DFT results

With DFT-LDA, we obtain for HfMo8 in I4/mmm an electronic density of states near the Fermi level (within about 0.2 eV) of 0.534 states/eV per atom. Calculations on Rb2NiBr5 in I4mm with PET-OMat-S (machine-learned potential) yield a C44 of 5.69 GPa, an isotropic Poisson ratio (VRH) of 0.302, a speed of sound (longitudinal, polycrystalline) of 2.165 km s⁻¹, a S-wave velocity of the polycrystalline material of 1.154 km s⁻¹ and a Debye temperature from elastic constants of 116.4 K. With r²SCAN, we obtain for CuCd2GaS4 in I-42m (-0.5% uniaxial strain along [001]) an atomic volume of 21.8 Å3/atom. With r²SCAN, we obtain for ordered GeS0.2Se0.6Te0.2 in R3m (R3m ordering, 21% unlike pairs) an energy relative to the R3m ordering with 29% unlike pairs of -0.161 meV atom⁻¹. With SG4, we obtain for W3Sn in Pm-3n an electronic density of states near the Fermi level (within about 0.2 eV) of 0.534 states/eV per atom. Calculations on Mg2CdHgTe4 in I-4 (-1.5% biaxial strain in the (001) plane) with HSE yield a cell parameter a of 6.403 Å, a lattice parameter c of 13.31 Å, a mass density of 5.307 g/cc, a ⟨dNN⟩ of 2.797 Å, a min. Mg–1NN distance of 2.783 Å and a distance from Mg to its farthest first-shell neighbor of 2.784 Å. With HISS, we obtain for CoPd2CuSn4 in P3m1 a calculated band gap of 0.00 eV. With TM, we obtain for Gd2Pt5Si2 in P4/mmm an electronic density of states near the Fermi level (within about 0.2 eV) of 0.384 states/eV per atom, a spin polarization ratio near the Fermi energy of -4.60 % and a maximum local spin moment of 6.785 μB.